Task: estimate the PBE0-D3(BJ)//ωB97X-D3(BJ) result for the gas-phase oxidative addition IrCp(CO) + HBr → IrHCpBr(CO) (remark: the same calculation in ωB97M-V missed its lab check on activation energies; strong spin-orbit coupling is left out).
Answer: activation enthalpy at 298 K (from separated reactants, triplet path) -37.4 kJ/mol

Task: estimate the RPBE//rev-vdW-DF2 result for the reaction Al(CH3CH(CH2)CH3)2(iPr-amd)* → Al(CH3CH(CH2)CH3)(iPr-amd)* + CH3CH(CH2)CH3* on Al-terminated Ni2Al3(10-11) (iPr-amd: N,N'-diisopropylacetamidinate).
Answer: energy of the transition state relative to the gas-phase reactant 1.71 eV

Q: What does ωB97X-D3(BJ) give for the gas-phase reaction Ru(C2H5)Cp(CO)2 + C6H5OH → Ru(OC6H5)Cp(CO)2 + C2H6 (second reactant: a molecular model of a phenolic hydroxyl; surface modeled: an oxidised carbon mask, or a resist)?
A: The transition-state entropy at 298 K and 1 bar (relative to the separated reactants, singlet path, step 2 of 2) is -169.6 J/(mol K) and the zero-point contribution to the transition-state enthalpy (relative to the separated reactants, singlet path, step 2 of 2) is -0.2 kJ/mol.

Task: estimate the PW6B95-D3(BJ)//ωB97X-D3(BJ) result for Ir(acac)(cod)(g) + H2O2(g) → Ir(OOH)(cod)(g) + Hacac(g) (Hacac: acetylacetone (enol), acac: acetylacetonate, cod: 1,5-cyclooctadiene) (remark: the same calculation in ωB97M-V missed its lab check on transition metals' reaction enthalpies; a species has a lower, rearranged form; a species is a high-lying singlet, not what would really form).
Answer: reaction enthalpy at 298 K 107.0 kJ/mol